Computed values

compound  symmetry  functional  result
CH3CsN2O  P212121  r²SCAN+rVV10 shifted to the HSE06 gap  refractive index na at 589 nm 1.66; refractive index along the b axis at 589 nm 1.66; c-axis refractive index at 589 nm 1.70
NiLi₃NaTeO₆  C2, No. 5  r²SCAN+U shifted to the HSE06 gap  refractive index at 589 nm for light polarized nearly perpendicular to the ab plane 1.83; index of refraction at 589 nm for light polarized almost perpendicular to the ac-plane 1.85; refractive index at 589 nm in a direction 6° from the a axis 1.85
SrGe₃Cl₈  Cm, No. 8  r²SCAN+rVV10 shifted to the HSE06 gap  refractive index at 589 nm in a direction 27° from the a axis 1.99; RI at 589 nm (11° from the c axis) 2.09; refractive index along the b axis at 589 nm 2.43
AcHBr₂  P6₃/mmc, No. 194  r²SCAN+rVV10 shifted to the HSE06 gap  real part of the refractive index at 589 nm with the electric field perpendicular to c 2.03; c-axis refractive index at 589 nm 1.95
In2W3O12  Pbcn  r²SCAN shifted to the HSE06 gap  refractive index na at 589 nm 1.76; refractive index along the b axis at 589 nm 1.77; c-axis refractive index at 589 nm 1.77
Ti₂LaSr₃O₈  P1, No. 1  r²SCAN+U shifted to the HSE06 gap  index of refraction at 589 nm for light polarized almost perpendicular to the ac-plane 1.07; refractive index at 589 nm in a direction 4° from the a axis 0.97; index of refraction at 589 nm for light polarized perpendicular to the ab-plane 2.13
In₃BiNa₄O₈  R3̄m, No. 166  r²SCAN shifted to the HSE06 gap  real part of the refractive index at 589 nm with the electric field perpendicular to c 2.11; c-axis refractive index at 589 nm 1.98
V₂InBiO₈  P3̄m1, No. 164  r²SCAN shifted to the HSE06 gap with spin–orbit coupling  real part of the refractive index at 589 nm with the electric field perpendicular to c 2.14; c-axis refractive index at 589 nm 2.23
PuZnRbF₆  Imma, No. 74  r²SCAN shifted to the HSE06 gap  refractive index na at 589 nm 1.51; refractive index along the b axis at 589 nm 1.52; c-axis refractive index at 589 nm 1.50
Ca₂RbCsSb₂  P4mm, No. 99  r²SCAN+rVV10 shifted to the HSE06 gap  real part of the refractive index at 589 nm with the electric field perpendicular to c 2.81; c-axis refractive index at 589 nm 2.83
PbSnV2O8  C2/m  r²SCAN shifted to the HSE06 gap  refractive index along the b axis at 589 nm 2.05; refractive index at 589 nm in a direction 14° from the a axis 2.05; RI at 589 nm (13° from the c axis) 2.18
RbNa2NiO2  I4/mmm  r²SCAN shifted to the HSE06 gap  real part of the refractive index at 589 nm with the electric field perpendicular to c 1.83; c-axis refractive index at 589 nm 1.87
MnH₂Br₆  C2/c, No. 15  r²SCAN+U+rVV10 shifted to the HSE06 gap  refractive index along the b axis at 589 nm 1.74; RI at 589 nm (41° from the c axis) 2.13; refractive index at 589 nm in a direction 47° from the a axis 1.97
Bi₄CaSi₃O₁₃  P6₃, No. 173  r²SCAN shifted to the HSE06 gap  real part of the refractive index at 589 nm with the electric field perpendicular to c 2.11; c-axis refractive index at 589 nm 2.07
Ag2Al2Se3S  C2  r²SCAN shifted to the HSE06 gap  refractive index at 589 nm in a direction 8° from the a axis 2.49; refractive index at 589 nm for light polarized nearly perpendicular to the ab plane 2.55; refractive index along the b axis at 589 nm 2.56
CoDyH₆  R3̄m, No. 166  r²SCAN shifted to the HSE06 gap  real part of the refractive index at 589 nm with the electric field perpendicular to c 2.59; c-axis refractive index at 589 nm 2.69